DFT results

orthorhombic Y₄Pt₃Ga in Pmm2, -1% biaxial strain in the (001) plane by r2SCAN -> longest center-to-vertex distance in the Ga coordination polyhedron 3.136 Å, ε_⊥ (normal to the (001) plane) 1.109 %
orthorhombic In₃Ga₅Sb₅As₃ in Pmm2, +1.5% biaxial strain in the (100) plane by r2SCAN -> longest center-to-vertex distance in the Ga coordination polyhedron 2.683 Å, ε_⊥ (normal to the (100) plane) -0.821 %